Computed values

formula, space group, case, theory, remark, result
HfTi2NbN4 (010), "C2/m, #12", 4.6 Å thick, DFT (PBEsol), -, density of states within about 0.2 eV of the Fermi level 0.642 states/eV per atom
TaW, "Imma, #74", -, DFT (PBE), -, density of states within about 0.2 eV of the Fermi level 0.693 states/eV per atom; mean Fermi velocity 5.680 10⁵ m/s
Pd2InSb, "Pmn21, #31", -, DFT (PBEsol), -, density of states within about 0.2 eV of the Fermi level 0.270 states/eV per atom
CuZnSTe (11-20), "R3m, #160", 5.7 Å thick, DFT (r2SCAN), -, density of states within about 0.2 eV of the Fermi level 0.569 states/eV per atom
Ti2Pd3, Cmcm, "(001) surface, 6.8 Å film", DFT (r2SCAN), -, density of states within about 0.2 eV of the Fermi level 0.881 states/eV per atom
ε-Au3In (100), -, 9.4 Å thick, DFT (PBEsol), -, density of states within about 0.2 eV of the Fermi level 0.372 states/eV per atom
AgCuAl, "P3m1, #156", -, revPBE+D3(BJ), -, density of states within about 0.2 eV of the Fermi level 0.296 states/eV per atom; mean Fermi velocity 9.369 10⁵ m/s
rock salt indium nitride (001), "Fm-3m, #225", 9.4 Å thick, DFT (LDA), doubtful, density of states within about 0.2 eV of the Fermi level 0.121 states/eV per atom
LaCI, C2/m, "sheet, 1 layer", PBE+D3(BJ), -, density of states within about 0.2 eV of the Fermi level 0.315 states/eV per atom
TaWS4, "Pmma, #51", "two-dimensional (2D) nanosheet, 2 monolayers", WC+SOC, -, density of states within about 0.2 eV of the Fermi level 0.439 states/eV per atom
CaSn, Cmcm, "(010) surface, 22.9 Å film", DFT (PBEsol), -, density of states within about 0.2 eV of the Fermi level 0.463 states/eV per atom
tungsten, -, "(110) slab, about 11 Å thick, with molybdenum in place of the outermost tungsten", DFT (PBEsol), -, density of states within about 0.2 eV of the Fermi level 0.784 states/eV per atom
CuSnO2, P4mm, -, LDA+U, -, density of states within about 0.2 eV of the Fermi level 0.463 states/eV per atom; mean Fermi velocity 3.118 10⁵ m/s
orthorhombic copper germanium selenide (010), -, 17.8 Å thick, DFT (PBE), doubtful, density of states within about 0.2 eV of the Fermi level 0.160 states/eV per atom
AgNiCuAl (110), "P4mm, #99", 4.1 Å thick, DFT (PBE), doubtful, density of states within about 0.2 eV of the Fermi level 0.446 states/eV per atom
ordered NbW0.5Mo1.5 (010), "Cmm2, #35", 9.0 Å thick, DFT (PBEsol), -, density of states within about 0.2 eV of the Fermi level 0.799 states/eV per atom
Ag3Cd (0001), "P63/mmc, #194", 7.2 Å thick, revPBE, doubtful, density of states within about 0.2 eV of the Fermi level 0.265 states/eV per atom
platinum diantimonide (11-20), "P-3m1, #164", 7.9 Å thick, DFT (PBEsol), -, density of states within about 0.2 eV of the Fermi level 0.637 states/eV per atom
β-tin silicon (001), "I41/amd, #141", 10.5 Å thick, SCC-DFTB (tight binding), doubtful, density of states within about 0.2 eV of the Fermi level 0.461 states/eV per atom
Ni2GeSi, Pmc21, "(010) surface, 11.3 Å film", DFT (PBE), -, density of states within about 0.2 eV of the Fermi level 0.515 states/eV per atom
Cr, Im-3m, "(111) surface, 5.7 Å film", DFT (r2SCAN), doubtful, density of states within about 0.2 eV of the Fermi level 1.048 states/eV per atom
gallium selenide, "P63/mmc, #194", -, DFT (r2SCAN), -, density of states within about 0.2 eV of the Fermi level 0.285 states/eV per atom; mean Fermi velocity 8.353 10⁵ m/s
HfVSe4, "C2/m, #12", "two-dimensional (2D) nanosheet, layer count 1", PBE+D3(BJ), -, density of states within about 0.2 eV of the Fermi level 0.437 states/eV per atom; spin polarisation near the Fermi level 78.10 %; largest spin moment on one atom 1.230 μB
CoPt2Ni (110), "Pmmm, #47", 4.3 Å thick, DFT (PBEsol), -, density of states within about 0.2 eV of the Fermi level 1.566 states/eV per atom; spin polarisation near the Fermi level -51.93 %; largest spin moment on one atom 1.988 μB
1T-lithium titanium disulfide (10-10), "P-3m1, #164", 14.7 Å thick, DFT (PBEsol), -, density of states within about 0.2 eV of the Fermi level 0.510 states/eV per atom
PtPdSi2, "Pmn21, #31", -, DFT (PBEsol), -, density of states within about 0.2 eV of the Fermi level 0.231 states/eV per atom
orthorhombic chromium monoboride (001), -, 8.7 Å thick, WC, -, density of states within about 0.2 eV of the Fermi level 0.748 states/eV per atom; spin polarisation near the Fermi level 13.99 %; largest spin moment on one atom 1.211 μB
CaPd2Ge2 (100), "I4/mmm, #139", 8.7 Å thick, DFT (PBE), -, density of states within about 0.2 eV of the Fermi level 0.575 states/eV per atom
Mn, Fm-3m, -, DFT (PBEsol), doubtful, density of states within about 0.2 eV of the Fermi level 1.510 states/eV per atom; mean Fermi velocity 3.960 10⁵ m/s
Si2CGe, "Cm, #8", -, DFT (LDA), -, density of states within about 0.2 eV of the Fermi level 0.125 states/eV per atom
Pt2Si3, "P63/mmc, #194", -, DFT (r2SCAN), -, density of states within about 0.2 eV of the Fermi level 0.252 states/eV per atom
millerite (nickel(II) sulfide), -, -, DFT (r2SCAN), -, density of states within about 0.2 eV of the Fermi level 0.461 states/eV per atom